Computed values

According to r2SCAN, the N$_{\mathrm{O}}$–Vac$_{\mathrm{O}}$ pair in rhombohedral lanthanum aluminate (charge +1) has an atoms-in-molecules (AIM) charge of one lanthanum atom 3.6 Å from the defect's center of 2.12 e, an atoms-in-molecules (AIM) charge of one oxygen atom 3.8 Å from the defect's center of -1.57 e and an atoms-in-molecules (AIM) charge of one oxygen atom 4.9 Å from the defect's center of -1.58 e.
At the r2SCAN level, La diffusing by the vacancy mechanism in Ti$_2$AlC (space group P6$_3$/mmc) (on Al's site, paired with a vacancy of Al) shows a Bader charge on La in the most stable configuration of 0.13 e, a local magnetic moment on La in the most stable configuration of 0 Bohr magnetons, a ground-state relaxation volume of 9.5 Å3, a shortest La-Ti distance in the lowest-energy state of 2.63 angstrom and a shortest La-Al distance in the lowest-energy state of 3.07 angstrom.
According to r2SCAN, La_Ni in a-Ni$_{55}$W$_{45}$ (mean over sites) (remark: a learned potential made the glass) has a Bader charge of La of 0.86 e, a V$_{Bader}$(La) of 17.1 Å3, an on-site magnetic moment of La of 0 Bohr magnetons and a separation of the lanthanum atom from its closest neighbor of 2.40 angstrom.
According to r2SCAN, La_W in a-W$_2$C (mean over sites) (remark: a learned potential made the glass) has a Bader charge of La of 1.22 e, a V$_{Bader}$(La) of 17.7 Å3, an on-site magnetic moment of La of 0 Bohr magnetons and a separation of the lanthanum atom from its closest neighbor of 2.51 angstrom.